First-principles data

At the r²SCAN level, Ni3PbZn3 [Cmcm, No. 63] shows a calculated E_gap of 0.00 eV.

At the HSE06 level, AgH2O4V [C2/c, No. 15] shows a calculated smallest valence-to-conduction band separation at the same k-point of 3.32 eV.

At the r2SCAN+rVV10 level, BeAu2O3(OH)F [P21/m] shows a mean atomic volume of 12.1 Å³ per atom.

At the r2SCAN+rVV10 level, CsCuS2SeTi [C2221, No. 20] shows a mean atomic volume of 26.6 Å³ per atom.

At the r2SCAN+rVV10 level, MgZnTe2 [P-4m2] shows a mean atomic volume of 30.7 Å³ per atom.

According to r²SCAN, Co2TaZn [Fm-3m, No. 225] has an E_form of -0.22 eV per atom.

At the HSE06 level, BaKO12SrTi4Y [Imm2, No. 44] shows a calculated E_gap of 3.77 eV.

According to r²SCAN, B2Co2Fe3(061) [Cmmm, No. 65] has a surface energy of 2.47 J m⁻².

At the r²SCAN level, CuPd3RhSc5 [P4/nmm, No. 129] (remark: the magnetic order is undecided) shows a maximum local magnetic moment of 0.33 μB, a magnetisation μ_0M of 0.00 T, a magnitude of the spin polarization at the Fermi level of 0.00 % and an energy change from FM to the most stable non-FM ordering of 0.0 meV per magnetic atom.

At the r2SCAN+rVV10 level, the (111) surface of monoclinic BaBiO3 [C2/m] shows a surface energy of 0.81 J m⁻².

At the PBEsol level, CuKTe [P213, No. 198] shows a ρ of 4.47 g/cc and a formation energy with respect to competing phases of 76 meV atom⁻¹.

At the HSE06 level, Mo2O8Th [P212121, No. 19] shows a calculated smallest valence-to-conduction band separation at the same k-point of 5.17 eV and a calculated E_g (with SOC) of 5.11 eV.

At the HSE06 level, Mg32TeSe25S6 [P-6m2] shows a calculated smallest valence-to-conduction band separation at the same k-point of 3.33 eV.

According to r²SCAN, Al2Ga2GeSb2Te [P222, No. 16] has a mean atomic volume of 27.9 Å³ per atom.

At the r²SCAN level, 6H-perovskite Ba3InO9Ru2 shows a net magnetic moment μ of 0.00 Bohr magnetons per atom.

At the HSE06 level, Cd14GeSe16 [I-42m, No. 121] shows a calculated E_gap of 1.28 eV.

According to r²SCAN, GeSe2 [P42/nmc, No. 137] has a ρ of 4.77 g/cc, a formation energy with respect to competing phases of 45 meV atom⁻¹ and an atomisation energy per atom of 3.25 eV per atom. Experimentally, GeSe2 (layered, α-GeS2 type, P21/c) has a density of 4.39 g/cm³. Experimentally, GeSe2 (phase not stated) has a cohesive energy of 3.14 eV per atom (heats of formation).

At the HSE06 level, AlGaS2Se [P3c1, No. 158] shows a calculated E_gap of 3.40 eV.

At the r²SCAN level, As2Ga4Ni5 [Immm, No. 71] shows a ρ of 7.27 g/cc, a formation energy with respect to competing phases of 184 meV atom⁻¹, an atomisation energy per atom of 3.87 eV per atom and a density of states at the Fermi level of 0.56 per eV per atom.

At the r2SCAN+rVV10 level, Bi2MgTe4 [C2/m, No. 12] shows a ρ of 6.85 g/cc, a formation energy with respect to competing phases of 24 meV atom⁻¹ and an atomisation energy per atom of 2.88 eV per atom.

According to r2SCAN+U, KWO3 [Pm-3m] has a mean atomic volume of 12.2 Å³ per atom.

According to r²SCAN, AlO6TaYb2 [P21/c, No. 14] has an ion-clamped dielectric constant (r²SCAN) of 9.69.

According to r²SCAN, HfPtB [Pmmm] has an E_form of -1.04 eV per atom.

According to r²SCAN, Ga7Pd16Y6 [Fm-3m, No. 225] has a modulus of rigidity (G) of 45 GPa and a Young modulus of 121 GPa.